First-principles data

Crystal & Symmetry & Case & Functional & Volume [Å³/atom] \\
\hline
CsBe$_{4}$P$_{3}$ & No. 123 & at 8 GPa & HSE06 & 15.1 \\